Calculated properties

We ran r²SCAN+rVV10 on a two-dimensional structure of 1T-TiSe2 (2 monolayers) and found that its density of electronic states g(E) within roughly 0.2 eV on either side of the Fermi level is 0.203 states/eV per atom. We ran DFT (LDA) on a (001)-oriented film of WMo2 (~13 Å thick ({110} of the parent cubic lattice)) and found that its density of electronic states g(E) within roughly 0.2 eV on either side of the Fermi level is 0.753 states/eV per atom. We ran DFT (LDA) on TiSiGe [Fdd2] and found that its density of electronic states g(E) within roughly 0.2 eV on either side of the Fermi level is 0.351 states/eV per atom. We ran DFT-PBEsol on a (11-20) film of TaN (about 9 Å thick, with Nb for the outermost Ta) and found that its density of electronic states g(E) within roughly 0.2 eV on either side of the Fermi level is 0.504 states/eV per atom. When a (001)-oriented film of NbB (~8 Å thick) is calculated with DFT (LDA) (remark: doubtful), the density of electronic states g(E) within roughly 0.2 eV on either side of the Fermi level is 0.270 states/eV per atom. When a (11-20)-oriented surface of LuYPCl [R3m] (film thickness 5.9 Å) is calculated with DFT-PBEsol, the density of electronic states g(E) within roughly 0.2 eV on either side of the Fermi level is 0.646 states/eV per atom. We ran DFT-PBEsol on the (11-20) surface of NiCuAl3 [P-3m1] (4.1 Å film) (remark: doubtful) and found that its density of electronic states g(E) within roughly 0.2 eV on either side of the Fermi level is 0.606 states/eV per atom. We ran DFT (LDA) on the (11-20) surface of Sn2Si3C2Ge3 [R3m] (7.5 Å film) and found that its density of electronic states g(E) within roughly 0.2 eV on either side of the Fermi level is 0.281 states/eV per atom. When the (010) surface of HfPtGe2 [Pmn21] (11.5 Å film) is calculated with DFT (LDA), the density of electronic states g(E) within roughly 0.2 eV on either side of the Fermi level is 0.532 states/eV per atom. When a (001) film of In (about 7 Å thick, with Sn for the outermost In) is calculated with DFT-PBE (remark: doubtful), the density of electronic states g(E) within roughly 0.2 eV on either side of the Fermi level is 0.298 states/eV per atom. When a (11-20)-oriented surface of WSiC2 [P3m1] (film thickness 4.6 Å) is calculated with DFT (LDA), the density of electronic states g(E) within roughly 0.2 eV on either side of the Fermi level is 0.426 states/eV per atom. When a (10-10)-oriented surface of hexagonal close-packed Mg (film thickness 16.5 Å) is calculated with PBE+D3(BJ), the density of electronic states g(E) within roughly 0.2 eV on either side of the Fermi level is 0.478 states/eV per atom. We ran PBE+D4 on a (1 1 0)-oriented surface of β-SrSi2 (film thickness 4.7 Å) and found that its density of electronic states g(E) within roughly 0.2 eV on either side of the Fermi level is 0.356 states/eV per atom. When a (11-20)-oriented surface of tr6-CaSi2 (film thickness 3.9 Å) is calculated with RPBE, the density of electronic states g(E) within roughly 0.2 eV on either side of the Fermi level is 0.461 states/eV per atom. We ran RPBE on rock-salt ScN and found that its density of electronic states g(E) within roughly 0.2 eV on either side of the Fermi level is 0.021 states/eV per atom. When the (11-20) surface of AlBNSb [R3m] (5.1 Å film) is calculated with DFT-PBEsol, the density of electronic states g(E) within roughly 0.2 eV on either side of the Fermi level is 0.240 states/eV per atom.